[PBEsol] w-AlN:(Be,O) with Be substituting 2.08% of cations and O substituting 2.08% of anions, 0 GPa, one Al47BeN47O quasirandom supercell, spatially uniform +P to −P switching through P6_3/mmc (remark: the same calculation in r2SCAN+rVV10 missed its lab check; real films switch at far lower fields): intrinsic coercive field from the path's steepest slope (forward) = 27.7 MV/cm, intrinsic coercive field from the path's steepest slope (backward) = 27.6 MV/cm
[r2SCAN+rVV10] polar orthorhombic HfO2 (space group Pca2_1) with 3.12% of the cations replaced by La and 1.56% of the anions replaced by F, stress-free, one Hf31LaO63F SQS, homogeneous ferroelectric reversal along the tetragonal-mediated path (remark: this method missed its lab check; the tetragonal structure is distorted; real films switch at far lower fields): intrinsic coercive field from the path's steepest slope (forward) = 21.3 MV/cm, intrinsic coercive field from the path's steepest slope (backward) = 19.2 MV/cm